DFT results

MgHgSi2As4 (space group I-4), C interstitial defect; the study of a defect (r²SCAN, against HSE06's band edges); defect formation energy E_f (EF at midgap, most favorable chemical potentials): 3.96 eV; midgap interstitial formation energy E_form relative to the elemental phase: 3.61 eV
ordered In0.875Al0.125Sb (space group F-43m), N interstitial defect; the study of a defect (r²SCAN+rVV10, against HSE06's band edges); defect formation energy E_f (EF at midgap, most favorable chemical potentials): 4.82 eV; midgap interstitial formation energy E_form relative to the elemental phase: 1.94 eV